Simulation summary

Compound & Symmetry & Method & Remark & Formation energy [eV per atom] \\
\hline
PbCuAgGeS3Se & P1, no. 1 & HSE & - & -0.40 \\
CdZnSi2Sb2P2 & C2, no. 5 & AM05 & - & -0.03 \\
BaPdAlSi2 & I-4m2, no. 119 & BEEF-vdW & - & -0.50 \\
BaHgIn3 & I-4m2, no. 119 & LDA & doubtful: it includes the strain energy of another functional's geometry & -0.46 \\
Zr2Zn2GaSn & P-6m2, no. 187 & r²SCAN & - & -0.42 \\
Fe2CoPt6Ni3 & C2/m, no. 12 & rev-vdW-DF2 & doubtful: it includes the strain energy of another functional's geometry & -0.14 \\
NbCo2Zn & Fm-3m, no. 225 & TM & - & -0.21 \\
MgCd2STe2 & P3m1, no. 156 & HSE & - & -0.82 \\